DFT results

Task: estimate the ωB97M-V//ωB97X-D3(BJ) result for gaseous C2H5Cl (name: chloroethane) (remark: not checked against measurements; spin-contaminated; not a one-electron transition, so may not be a spectrum's first strong band).
Answer: vertical electron detachment energy of the weakly bound anionic fragment complex 3.65 eV